Computed values

crystal, space group, system, functional, electron effective mass m* [m0]
Bi2InS4I, "C2/m, no. 12", ε_biax = +1.5% in the (001) plane, r²SCAN, 0.38
C6H2Br2N2O, "P212121, no. 19", -, r2SCAN+rVV10, 4.43
LiH3NCl, "P21, no. 4", -, OFR2, 0.52
CsRbNaAs, "P63mc, no. 186", at 2 GPa, HSE, 0.18